Compound, Space group, System, Theory, Result
B1 Ga1 In2 N1 P3, "P1, triclinic", "+2% biaxial strain in (010), no Poisson relaxation", DFT-PBEsol, computed band gap 0.2 eV
Al1 Ga1 N1 Sb1, "Pmc2_1, orthorhombic", -, DFT (r2SCAN), volume 18 Å³/atom
ZrHf2TaSi4, Pmmm, -, DFT-PBEsol, computed band gap 0.0 eV
Mg7 Se5 Te2, "R3m, rhombohedral", -, DFT (r2SCAN), hole mass (harmonic mean over directions) 0.551 m_e